When the CCCCC adsorbate on the Al/Ir-terminated IrAl(110) facet is calculated with rev-vdW-DF2 (remark: this method missed its lab check), the formation energy relative to CH4(g) and H2(g) is 9.72 eV.